When an In atom (bonded to 6 O at 2.07 to 2.41 Å) in amorphous-phase InGaZnO4 (quenched sample no. 1, free of defects) is calculated with DFT (r2SCAN) (remark: such values missed their lab check, which had only other elements; a learned potential made the glass), the ¹¹⁵In quadrupolar coupling constant C_Q is 266 MHz and the asymmetry parameter η of the electric field gradient tensor is 0.55.